Calculated properties

compound; case; theory; remark; energy of the broken-symmetry triplet relative to the broken-symmetry singlet [kJ/mol]
gaseous Ni(iPr-dad)2; iPr-dad: 1,4-diisopropyl-1,4-diazabutadiene; ωB97M-V//PBE0-D3(BJ); spin-contaminated; 23.9